DFT results

[Cr(H2O)6]3+ + F- = [CrF(H2O)5]2+ + H2O (aqueous) by ωB97M-V/C-PCM//B3LYP-D4 with no outer waters (remark: the same calculation in ωB97M-V/SMD missed its lab check) -> log stability constant (log₁₀ K) at 25 °C 30.7
[Co(H2O)6]3+ + F- = [CoF(H2O)5]2+ + H2O (aqueous) by PBE0-D3(BJ)/SMD//B3LYP-D4 with 12 explicit outer waters (remark: the same calculation in ωB97M-V/SMD missed its lab check; the method's mean absolute error on like measurements is 2.2 log units) -> log stability constant (log₁₀ K) at 25 °C 4.6
reaction of [Co(H2O)6]²⁺ with C2H2N3⁻ in water to give [Co(C2H2N3)(H2O)5]⁺ and H2O, ligand, in any protonation state: 1,2,3-triazole by r2SCAN-D4/SMD//B3LYP-D4 with no outer waters (remark: the same calculation in ωB97M-V/SMD missed its lab check; the method's mean absolute error on like measurements is 8.8 log units) -> log stability constant (log₁₀ K) at 25 °C 10.2
binding of SO4²⁻ to [Ag(H2O)5]⁺ in water to give [Ag(SO4)(H2O)3]⁻ and 2 H2O, ligand, in any protonation state: sulfate by ωB97M-V/SMD//B3LYP-D4 with no outer waters (remark: this method missed its lab check; the method's mean absolute error on like measurements is 8.1 log units; a structure keeps a stray imaginary mode) -> log stability constant (log₁₀ K) at 25 °C 6.2, standard reaction free energy ΔG° at 25 °C -35.6 kJ mol⁻¹